Computed values

A Ga atom (bonded to 4 O at 1.83 to 1.86 Å) (the 2nd highest in coupling of 3 such) in amorphous In-Ga mixed oxide with a molar In-to-Ga ratio of 1:5 (pristine, quenched model 2) was studied in HSE06 on r2SCAN geometries (remark: such values missed their lab check; a learned potential made the glass), where its nuclear quadrupole coupling constant C_Q of ⁷¹Ga equals 9.5 MHz.
The reaction O-H* + Hf(NMe2)4 → O-Hf(NMe2)3* + HNMe2 (Hf(NMe2)4 = tetrakis(dimethylamido)hafnium) at a full inhibitor layer of acetylacetone (enol) (bound by Hacac + OH* → C5H7O2* + H2O; 3.6 per nm²), less one molecule per cell, on amorphous Al2O3 film surface with an areal OH density of 7.2/nm² (10 Pa gas pressure, 1.11 nm² cell) was studied in transition-state theory on HSE06-D3(BJ)//r2SCAN+rVV10 (remark: not checked against measurements; an unconfirmed saddle; one patch of a glass that a learned potential made; the separated products may be too high; the slab has a lower form; with estimated vibrations), where its log10 of net reaction events per site per second at 150 °C, disregarding competing reactions equals -16.3, its log10 of net reaction events per site per second at 250 °C, disregarding competing reactions equals -14.7 and its log10 of net reaction events per site per second at 350 °C, disregarding competing reactions equals -13.5.
N substituting for O in a Mo(110)/monoclinic HfO2(010)/Mo(110) stack (in m-HfO2, 9.7 Å from the outermost atomic plane of the electrode at interface 1, coordinated by 3 Hf, 9.4×10¹³ cm⁻²) was studied in r²SCAN (remark: one site in one model; not checked against measurements), where its E_f(EF,electrode) relative to molecular N2 and molecular O2 equals 3.55 eV.
Within GGA-PBEsol, wurtzite AlN with Mg on 25% of the cation sites and Ta on 12.5% of the cation sites ((0001) film at +3% biaxial strain, one quasi-random Al30Mg12Ta6N48 cell, uniform polarization reversal through the layered hexagonal structure) (remark: not checked against measurements) is found to have an activation barrier for ferroelectric switching of 29.1 meV per formula unit, a relative energy of the reversed state (initial state = 0, dopants not redistributed) of -1.5 meV per formula unit and a half of the polarisation reversal 2P_s along the c-axis of 97.9 μC/cm2.
The etch step (*O)3ZrF + HF(g) + H2O(g) → (*O)2ZrF2···*OH + H2O(g) (HF adding across the Zr-O back bond, with H2O as the proton's relay; Zr in place of the reacting Si atom) on α-cristobalite SiO2(101) surface with 4.9 single silanols/nm² (1.63 nm² surface cell) was studied in HSE06-D3(BJ)//r2SCAN+rVV10, where its theoretical thin-slab energy gap before the reaction step, taking surface states into account equals 7.64 eV, its HOMO level of the slab before the etch step (E_vac = 0) equals -9.11 eV, its E_LUMO (slab, before reaction, vs. vacuum) equals -1.47 eV, its theoretical thin-slab band gap including surface states after the reaction step and removal of any gaseous product equals 7.24 eV, its vacuum-aligned highest occupied level of the product slab, free of gaseous products equals -9.27 eV and its lowest unoccupied energy level of the slab relative to vacuum after the reaction step and removal of any gaseous product equals -2.03 eV.
Within ωB97M-V/SMD//B3LYP-D4 with no outer waters, the aqueous conversion of [Zn(HO2)2(H2O)3] (trigonal bipyramidal, singlet, ligand bound by 2 O, protonated at O ×2) to [Zn(HO2)(H2O2)(OH)(H2O)2] (trigonal bipyramidal, singlet, ligand bound by 1 O and 1 OH, protonated at O ×2 and coordinated O) (balanced by liquid water; ligand, in any protonation state: peroxide) (remark: not checked against measurements) is found to have a standard Gibbs energy difference (products − reactants) at 25 °C of -2.8 kJ mol⁻¹.
MnP-type PtSi(010) + 15.0 O/nm² (random deposition, annealed) (ensemble average over 2 supercells, each 134 Å² in surface area) was studied in r²SCAN (remark: not checked against measurements), where its share of surface-reflected electrons that conserve k∥ equals 0.38 and its fraction of electrons undergoing interband reflection equals 0.53.
the aqueous cleavage of the In-O bond of In(OH)2(H2O)-OSn(OH)3 (a cluster model of an oxide of In, Ga, Zn or Sn, such as IGZO or ITO) by oxalic acid (3 additional explicit water molecules, 1 M etchant, pathway in which the metal first binds the incoming group) was studied in ωB97M-V/C-PCM//B3LYP-D4 (remark: this method missed its lab check; the change with temperature is unreliable; the metal has fewer neighbors than in many solids, so may react far more easily than its film; the metal may hold too few waters; ωB97M-V's barriers on metals are below measured ones; forms with a further bridge, which can be much lower, were left out), where its common logarithm of the transition-state theory (TST) rate per bond per second in 1 molar etchant at 80 °C equals 2.9.
Within r²SCAN, Li interstitial in a-Y2Si2O7 (net charge +1, mean of per-cell minimum-energy sites) (remark: this method missed its lab check; a learned potential made the glass) is found to have a distance between Li and the closest atom of 1.87 Å.
the gas-phase oxidative addition Rh(acac)(cod) + HI → RhH(acac)(cod)I (acac: acetylacetonate, cod: 1,5-cyclooctadiene) was studied in PBE0-D3(BJ)//ωB97X-D3(BJ) (remark: the same calculation in ωB97M-V missed its lab check on activation energies), where its H(TS) − H(separated reactants) at 298 K on the singlet (S = 0) surface equals -2.7 kJ mol⁻¹.
Within r²SCAN, a defect pair of a magnesium-on-zinc substitution and hydrogen at an interstitial site in ZnO (charge +1, Cs symmetry, local vibrational mode: the 4th highest of 7 found about its light atoms) (remark: may lie within the host's longitudinal optical band) is found to have a mode kinetic energy fraction on the defect Mg of 0.25, a KE(O)/KE(mode) for O at 1.94 Å from defect Mg (higher ratio of 2 such atoms) of 0.20, a proportion of the vibrational mode's kinetic energy carried by an O neighbour 1.94 Å away from the Mg of the defect (lesser share of 2 such neighbours) of 0.20 and an angle between the c axis and the displacement of the defect Mg atom of 90 degrees.
Within HSE06-D3(BJ)//r2SCAN+rVV10, the reaction Hf(NEtMe)4 → HfC12H32N4* (in which the surface's N-Si bond parts; Hf(NEtMe)4 = tetrakis(ethylmethylamido)hafnium) on amorphous Si3N4 with 4.3 NH2 and 4.3 NH per nm² (2.33 nm² cell) (remark: not checked against measurements; its edge-sharing tetrahedra may be unusually reactive; one patch of a glass that a learned potential made; other bonds change too; the slab has a lower form) is found to have a reaction energy before product desorption, relative to the separated reactants, with the surface annealed of -2.19 eV.